compound & symmetry & method & effective e$_{33}$ along the optimum direction [C m⁻²] & maximum d$_{33}$ over all directions [pC/N] & maximum shear piezoelectric response d$_{shear}$ [pC/N] & abs(d$_h$) [pC/N] & highest longitudinal piezoelectric coefficient g [mV m/N] & square of the maximum thickness-mode electromechanical coupling factor [%] \\
\hline
BaAu2SnSe4 & C2221 & r2SCAN+rVV10 and r2SCAN & 0.02 & 1.0 & 5.9 & 0.0 & 8.2 & 0.0 \\